crystal	space group	system	theory	remark	substitution energy [eV]
SrTiIr	P4/nmm, no. 129	vanadium replacing Ti, site fraction 1/8	OFR2	doubtful: it includes the strain energy of another functional's geometry	0.85
Rb<sub>2</sub>BaSn<sub>2</sub>Se<sub>4</sub>	C2/m, no. 12	Sb replacing Se (Sb<sub>Se</sub>) (6-fold site), site fraction 1/12	r2SCAN meta-GGA	-	1.95
Ca<sub>3</sub>Ag<sub>3</sub>Ga	P-1, no. 2	Al replacing Ga (Al<sub>Ga</sub>), site fraction 1/4	PET-MAD-S 1.6 (machine-learned potential)	-	0.33
BaPt2P3	P21/c	Co substituting for Pt (site 1 of 3), 1 in 8	DFT-LDA	doubtful: it includes the strain energy of another functional's geometry	1.29
In<sub>3</sub>Al<sub>2</sub>Sb<sub>5</sub>	R3m, no. 160	Si replacing Al (Si<sub>Al</sub>) (site 2 of 2), site fraction 1/8	DFT-LDA	doubtful: it includes the strain energy of another functional's geometry	1.32
Y2CdGe2	P4/mbm	Zn substituting for Cd, 1 in 6	r2SCAN meta-GGA	-	0.19
HMnOCl	Cmc2<sub>1</sub>, no. 36	Zn replacing Mn (Zn<sub>Mn</sub>), site fraction 1/8	r2SCAN meta-GGA	-	0.88
Nb<sub>2</sub>VCN<sub>2</sub>	P3m1, no. 156	S replacing C (S<sub>C</sub>) (6-fold site), site fraction 1/8	HSE06 hybrid DFT	-	1.48
K<sub>2</sub>HgSiTe<sub>4</sub>	I-42m, no. 121	In replacing Hg (In<sub>Hg</sub>), site fraction 1/4	r2SCAN+SOC	-	-0.07
Sc<sub>10</sub>Ge<sub>3</sub>Te<sub>3</sub>	P-62m, no. 189	Bi replacing Sc (Bi<sub>Sc</sub>) (next to 3 Ge, 10 Sc and 2 Te), site fraction 1/20	MACE-MPA-0 (machine-learned potential)	-	1.39
TiPt9Pd2	P4/mmm	Ni substituting for Pd, 1 in 4	PET-OMat-S (machine-learned potential)	-	-0.02
Ca2Pd4Ge3Si	C222	Hf substituting for Ca, 1 in 6	BEEF-vdW	doubtful: it includes the strain energy of another functional's geometry	1.53
Hf<sub>3</sub>S<sub>3</sub>Se<sub>2</sub>Te	P3m1, no. 156	Cl replacing Te (Cl<sub>Te</sub>), site fraction 1/4	r2SCAN+D3(BJ)	-	-1.31
Ti<sub>3</sub>NbN	R-3m, no. 166	vanadium replacing Nb, site fraction 1/7	MACE-MPA-0 (machine-learned potential)	-	0.08
NbPd<sub>14</sub>Ag	P4/mmm, no. 123	Zn replacing Pd (Zn<sub>Pd</sub>) (site 1 of 5), site fraction 1/28	r2SCAN meta-GGA	-	-1.19
Th<sub>2</sub>S<sub>2</sub>SeH<sub>2</sub>	-	Te replacing Se (Te<sub>Se</sub>) in a sheet, site fraction 1/4	optB86b-vdW	doubtful: it includes the strain energy of another functional's geometry	1.03